With LAK ΔSCF on r2SCAN geometries, we obtain for a Hf atom (bonded to 6 O at 2.02 to 2.19 Å; 2.0 Å from the defect's centre; 3.4 Å into the monoclinic HfO2(010) from the electrode's outer plane) at an O vacancy (4.1 Å into the monoclinic HfO2(010) from the electrode's outer plane) in a stack of monoclinic HfO2(010) between TiN(001) electrodes with 7.5 more O per nm² (remark: atoms' shifts narrowly missed their lab check; one small model of the interface; includes a wider rearrangement of the stack; atoms move off their sites; the defect has rebonded away from its first site; a lower structure may be missing; the oxide's binding energies are probably too high) a shift in Hf 4f core-electron binding energy (CEBE) on going from HfF4 gas (vacuum-level zero) to the solid (Fermi-level zero) of -8.37 eV. With r2SCAN+rVV10, we obtain for the band of the symmetric Si-Cl stretch of Cl bonded to Si (mixed with the skeletal bend at SiH bonded to two Cl and N; one mode per cell) at the reacting site after the step N-H* + SiHCl3 → N-SiHCl2* + HCl on NH2/NH-terminated β-Si3N4(0001) (6.0 NH2 nm⁻², 6.0 NH nm⁻²) (1.5 nm² cell) (remark: not checked against measurements; the product may have lower forms; less sure, as it couples to atoms that were held) an infrared band strength per cell for out-of-plane polarisation of 17 km/mol. With DD-r2SCAN, we obtain for C replacing N complexed with Mg replacing B in BN (F-43m) (in its lowest form at each charge) (remark: not checked against measurements) a lowest principal elastic dipole moment at charge +1 and E_F = E_v (positive sign: defect expands the lattice) of 18.0 eV, a P_2 (principal elastic dipole components ordered P_1 ≤ P_2 ≤ P_3, positive = expansive), q = +1, E_F = E_VBM of 29.3 eV and a largest principal elastic dipole component, q = +1, Fermi level referenced to and set at the VBM (positive sign for lattice dilation) of 43.0 eV. Calculations on the reaction H2* + F* → HF* + H* on Al/Rh-terminated RhAl(110) precovered with 9.9 F per nm² (1.01 nm² cell) with optB88-vdW//rev-vdW-DF2 (remark: the same calculation in rev-vdW-DF2 missed its lab check on clean surfaces' barriers; the layer has a lower arrangement that the search missed; the barrier may be too high, as the path starts above the reactants' lowest state; the surface itself rearranges; the search may have missed a lower arrangement of the layer; may include a further rebuilding of the surface; only an estimate, as no saddle converged; the clean surface's value is doubtful; it binds differently on the clean surface) yield a transition-state destabilization relative to the clean surface, both energies referenced to the gas (positive = less stable) of 0.21 eV.